Computed values

At the GGA-PBE level, CaHfAu8Sb4 (C2/m) shows a mean distance from the Ca site to its 16 nearest neighbours of 3.514 Å.